First-principles data

At the PBE0-D3(BJ)//ωB97X-D3(BJ) level, the gas-phase ligand exchange AlF3 + BBr3 → AlBrF2 + BBr2F (remark: not checked against measurements) shows a H(TS) − ΣH(isolated starting reactants) at 298 K for step 2 of 2 on the singlet path of -74.7 kJ/mol. At the PBEsol on HSE06 geometries level, the Cl_{O}-La_{Zr} associate in monoclinic ZrO₂ (space group P2₁/c, #14) (charge -1, spin 1/2, on the O site with 3 Zr at a mean 2.09 Å, about C1 symmetry, nucleus: Zr with 7 O at 2.05 to 2.28 Å, 5.57 Å from the atom with the most spin) (remark: not checked against measurements) shows a C_Q(⁹¹Zr) of -25.3 MHz.